Computed values

crystal	symmetry	case	method	remark	result
3C-CSi	-	substitutional Zn impurity at the Si site (Zn_Si), 3C polytype, charge 0, spin 1, about C3v symmetry, nucleus: C with 4 Si at 1.89 to 1.90 Å, 2.96 Å from the atom with the most spin, mean of 6 alike	DD-PBE0 on HSE06 geometries	-	¹³C Fermi contact term a 5.14 MHz; dipolar ¹³C hyperfine coupling constant T (A∥ = a_iso + 2T) 2.64 MHz; integrated spin magnetization in the atom's Voronoi volume 0.047 electrons
C	Fd-3m	substitutional Sn impurity complexed with a substitutional O impurity (Sn_C–O_C), charge -1, spin 1/2, about C1 symmetry, nucleus: C with 4 C at 1.52 to 1.55 Å, 2.3 Å from the atom with the most spin	r²SCAN on HSE06 geometries	in a test radical the isotropic part was over 25% off the all-electron value	¹³C Fermi contact term a 24.4 MHz; dipolar ¹³C hyperfine coupling constant T (A∥ = a_iso + 2T) 2.46 MHz